Calculated properties

[r2SCAN+rVV10] Ca5MgP4 [Pmn21] (remark: without LO-TO splitting): highest Γ-point phonon frequency = 348 cm-1
[r2SCAN+D4] La2MoO6 [I-42m]: density = 5.27 g cm⁻³, decomposition energy ΔE_d (compound minus competing phases) = 91 meV per atom